DFT results

| formula | symmetry | system | theory | remark | result |
|---|---|---|---|---|---|
| Li6UO6 | R-3m | +3% biaxial strain in the (0001) plane, other dimensions held | r2SCAN meta-GGA | - | energy relative to the unstrained cell 12.82 meV/atom; mean in-plane stress, positive in tension 5.642 GPa |
| Ga4NP2As | Cm | -1.5% uniaxial strain along [001] | DFT (PBEsol) | - | energy relative to the unstrained cell 1.811 meV/atom; uniaxial stress, positive in tension -2.102 GPa |
| Hf2InP | P6_3/mmc | +1.5% isotropic strain within the (0001) plane | r2SCAN meta-GGA | doubtful | energy relative to the unstrained cell 4.630 meV/atom |
| SrAu2GeO4 | I222 | -2% uniaxial strain along [010] | DFT (PBEsol) | - | energy relative to the unstrained cell 2.197 meV/atom; uniaxial stress, positive in tension -2.078 GPa |
| Ni3Fe | Pmmn | -3% isotropic strain within the (001) plane | EAM (force field) | - | energy relative to the unstrained cell 15.43 meV/atom; mean in-plane stress, positive in tension -7.487 GPa |
| TlSnSbBr6 | P312 | -2.4% biaxial strain in the (0001) plane | DFT (PBEsol) | - | energy relative to the unstrained cell 2.860 meV/atom; mean in-plane stress, positive in tension -0.492 GPa |
| Bi5SbS4Te5 | P3m1 | (0001)-plane biaxial strain: +2%, cell clamped out of plane | r2SCAN+D3(BJ) | - | energy relative to the unstrained cell 7.479 meV/atom; mean in-plane stress, positive in tension 1.927 GPa |
| hexagonal-diamond Ge | P63/mmc | +3% shear strain between [0001] and [1-100] | r2SCAN meta-GGA | - | energy relative to the unstrained cell 2.839 meV/atom; shear stress 1.316 GPa |
| CaCdPH | P6_3mc | +2% isotropic strain within the (0001) plane | PET-OMat-S (machine-learned potential) | - | energy relative to the unstrained cell 4.784 meV/atom; mean in-plane stress, positive in tension 1.940 GPa |
| Cs2UO2Cl4 | C2/m | +0.75% isotropic strain within the (001) plane | DFT (PBEsol) | - | energy relative to the unstrained cell 0.208 meV/atom; mean in-plane stress, positive in tension 0.160 GPa |
| TaMoCo4Al2 | P4/mmm | -0.75% biaxial strain in the (001) plane | MACE-MPA-0 (machine-learned potential) | - | energy relative to the unstrained cell 0.170 meV/atom; mean in-plane stress, positive in tension -0.266 GPa |
| rock-salt CaO | Fm-3m | -1.2% uniaxial strain along [110] | r2SCAN meta-GGA | - | energy relative to the unstrained cell 1.245 meV/atom; uniaxial stress, positive in tension -2.425 GPa |